DFT results

Within r2SCAN+D3(BJ), orthorhombic Cd₂Ag₃ [Immm, orthorhombic] is found to have a density of states within about 0.2 eV of the Fermi level of 0.263 states/eV per atom.

Within DFT-PBEsol, triclinic Na₂LiInBr₄Cl₂ [P1, triclinic] is found to have a volume of 28 Å³ per atom.

rhombohedral Pb₂MgSn₂S₅ [R3̄m, rhombohedral] was studied in DFT-PBEsol, where its volume equals 23 Å³ per atom.

Within SevenNet-l3i5 (machine-learned potential), Ge5C [Imm2] (remark: doubtful: it relaxed to a cell whose proportions differ from the given one's by over 8%) is found to have a formation energy of 0.3 eV per atom.

Within hybrid DFT (HSE06), TiTa3Si2 [Fmm2] is found to have a formation energy of -0.7 eV per atom.

hexagonal TiSSe [P6₃mc, hexagonal] was studied in rVV10 (remark: without LO-TO splitting), where its highest zone-center phonon equals 344 cm⁻¹.

Within DFT (r2SCAN), rhombohedral Ba₂LiO₂Br [R3̄m, rhombohedral] is found to have a volume of 26 Å³ per atom.

trigonal HfZr₃C₂As₂ [P3m1, trigonal] was studied in MACE-MPA-0 (machine-learned potential) (remark: without LO-TO splitting), where its highest zone-center phonon equals 419 cm⁻¹.

rhombohedral ordered AlP₀.₇₅As₀.₂₅ [R3m, rhombohedral] (-1.5% biaxial strain parallel to (0001)) was studied in DFT (r2SCAN) (remark: without LO-TO splitting), where its highest zone-center phonon equals 474 cm⁻¹.

full-Heusler TiFe₂Sn (applied [001]–[110] shear of +3.6%) was studied in HISS, where its calculated band gap equals 1.9 eV.

tetragonal TiMoNi [I4mm, tetragonal] was studied in DFT (LDA), where its volume equals 13 Å³ per atom.

Within PET-OMat-S (machine-learned potential), In3AlN3As [P3m1] is found to have a lowest optical phonon at the zone centre (negative if imaginary) of 46.62 cm⁻¹.

tetragonal Zr₂PdNi₃In₂ [P4̄m2, tetragonal] was studied in MACE-MPA-0 (machine-learned potential), where its elastic constant C44 equals 44.15 GPa, its Poisson's ratio (Hill average) equals 0.371, its longitudinal speed of sound in a polycrystal equals 4.442 km/s, its transverse speed of sound in a polycrystal equals 2.014 km/s and its elastic Debye temperature equals 265.1 K.

Within PBEsol+SOC, orthorhombic ZrCuAl [Imma, orthorhombic] (remark: doubtful: a missing or small moment may come from starting with too little spin, or none) is found to have a density of states within about 0.4 eV of the Fermi level of 0.965 states/eV per atom and a largest spin moment on one atom of 0.000 μB.

trigonal GaAlSeS [P3m1, trigonal] (-1% biaxial strain parallel to (0001)) was studied in rev-vdW-DF2, where its calculated smallest direct gap equals 1.775 eV.

Within rSCAN, tetragonal HfIrRhIn [I4̄m2, tetragonal] is found to have a calculated band gap of 0.0 eV.